First-principles data

HSE06+SOC run on AgI₂Tl [#140] finished: intrinsic carrier conc. (T = 900 K) = 1.2e+15 per cm³
r2SCAN+SOC run on silver tetrachloroaurate [#15] (remark: The undoped crystal's own electrons and holes change the coefficient by 10 μV/K or more up to 10¹⁸ per cm³ at 600 K and up to 10¹⁹ at 900 K, and the second set's often at heavier doping and lower temperature too. Those values, of which some even have their sign reversed, hang on the gap, and on giving electrons and holes the same relaxation time. r2SCAN usually makes a gap too narrow. HSE06 gives these bands a gap of 1.83 eV) finished: intrinsic carrier conc. (T = 600 K) = 1.6e+17 per cm³, intrinsic carrier conc. (T = 900 K) = 4.6e+18 per cm³
HSE06+SOC run on BaP₈ [#2] finished: intrinsic carrier conc. (T = 900 K) = 2.4e+16 per cm³
HSE06+SOC run on Be₂CuGaTe₄ [#121] finished: intrinsic carrier conc. (T = 900 K) = 5.6e+15 per cm³
r2SCAN+SOC run on ZrCl [R-3m] (remark: The undoped crystal's own electrons and holes change the coefficient by 10 μV/K or more up to 10²⁰ per cm³ at 300 K, up to 10²⁰ at 600 K and up to 10²¹ at 900 K, and the second set's often at heavier doping and lower temperature too. Those values, of which some even have their sign reversed, hang on the overlap, and on giving electrons and holes the same relaxation time. r2SCAN can close a real gap. HSE06 gives these bands no gap) finished: intrinsic carrier conc. (T = 300 K) = 4.1e+20 per cm³, intrinsic carrier conc. (T = 600 K) = 4.8e+20 per cm³, intrinsic carrier conc. (T = 900 K) = 5.8e+20 per cm³
r2SCAN+SOC run on NaPPdS₄ [#140] (remark: The undoped crystal's own electrons and holes change the coefficient by 10 μV/K or more up to 10¹⁸ per cm³ at 900 K, and the second set's often at heavier doping and lower temperature too. Those values hang on the gap, and on giving electrons and holes the same relaxation time. r2SCAN usually makes a gap too narrow. HSE06 gives these bands a gap of 2.25 eV) finished: intrinsic carrier conc. (T = 900 K) = 5.1e+16 per cm³
r2SCAN+SOC run on samarium ditelluride [#129] (remark: The undoped crystal's own electrons and holes change the coefficient by 10 μV/K or more up to 10²⁰ per cm³ at 300 K, up to 10²¹ at 600 K and up to 10²¹ at 900 K, and the second set's often at heavier doping and lower temperature too. Those values hang on the overlap, and on giving electrons and holes the same relaxation time. r2SCAN can close a real gap) finished: intrinsic carrier conc. (T = 300 K) = 2.7e+21 per cm³, intrinsic carrier conc. (T = 600 K) = 2.7e+21 per cm³, intrinsic carrier conc. (T = 900 K) = 2.7e+21 per cm³
r2SCAN+SOC run on AuBiYb [#186] (remark: The undoped crystal's own electrons and holes change the coefficient by 10 μV/K or more up to 10²¹ per cm³ at 300 K, up to 10²¹ at 600 K and up to 10²¹ at 900 K, and the second set's often at heavier doping and lower temperature too. Those values, of which some even have their sign reversed, hang on the overlap, and on giving electrons and holes the same relaxation time. r2SCAN can close a real gap) finished: intrinsic carrier conc. (T = 300 K) = 4.8e+20 per cm³, intrinsic carrier conc. (T = 600 K) = 1.2e+21 per cm³, intrinsic carrier conc. (T = 900 K) = 2.2e+21 per cm³
HSE06+SOC run on YSbSe3 [P21/m] finished: intrinsic carrier conc. (T = 600 K) = 3e+14 per cm³, intrinsic carrier conc. (T = 900 K) = 3.3e+16 per cm³
r2SCAN+SOC run on BeCd₄Se₅ [#82] finished: intrinsic carrier conc. (T = 900 K) = 4.4e+15 per cm³
HSE06+SOC run on GeInTe₃ [#148] finished: intrinsic carrier conc. (T = 600 K) = 3.8e+15 per cm³, intrinsic carrier conc. (T = 900 K) = 2.6e+17 per cm³
r2SCAN+SOC run on AlCu₂InSe₄ [#121] (remark: The undoped crystal's own electrons and holes change the coefficient by 10 μV/K or more up to 10¹⁹ per cm³ at 600 K and up to 10¹⁹ at 900 K, and the second set's often at heavier doping and lower temperature too. Those values, of which some even have their sign reversed, hang on the gap, and on giving electrons and holes the same relaxation time. r2SCAN usually makes a gap too narrow. HSE06 gives these bands a gap of 1.14 eV) finished: intrinsic carrier conc. (T = 300 K) = 1.9e+15 per cm³, intrinsic carrier conc. (T = 600 K) = 3.6e+17 per cm³, intrinsic carrier conc. (T = 900 K) = 3e+18 per cm³
r2SCAN+SOC run on WO3 [Pm-3m] (remark: The undoped crystal's own electrons and holes change the coefficient by 10 μV/K or more up to 10¹⁸ per cm³ at 600 K and up to 10²⁰ at 900 K, and the second set's often at heavier doping and lower temperature too. Those values, of which some even have their sign reversed, hang on the gap, and on giving electrons and holes the same relaxation time. r2SCAN usually makes a gap too narrow. HSE06 gives these bands a gap of 1.51 eV) finished: intrinsic carrier conc. (T = 600 K) = 1.7e+17 per cm³, intrinsic carrier conc. (T = 900 K) = 3.8e+18 per cm³
HSE06+SOC run on F₃InZn [#63] finished: intrinsic carrier conc. (T = 600 K) = 3.6e+17 per cm³, intrinsic carrier conc. (T = 900 K) = 5.1e+18 per cm³
r2SCAN+SOC run on BaBi₂Se₄ [#63] (remark: The undoped crystal's own electrons and holes change the coefficient by 10 μV/K or more up to 10¹⁸ per cm³ at 300 K, up to 10¹⁹ at 600 K and up to 10²⁰ at 900 K, and the second set's often at heavier doping and lower temperature too. Those values, of which some even have their sign reversed, hang on the gap, and on giving electrons and holes the same relaxation time. r2SCAN usually makes a gap too narrow. HSE06 gives these bands a gap of 0.38 eV) finished: intrinsic carrier conc. (T = 300 K) = 4.1e+16 per cm³, intrinsic carrier conc. (T = 600 K) = 2.3e+18 per cm³, intrinsic carrier conc. (T = 900 K) = 1.2e+19 per cm³
r2SCAN+SOC run on β-germanium diselenide finished: intrinsic carrier conc. (T = 900 K) = 3.5e+15 per cm³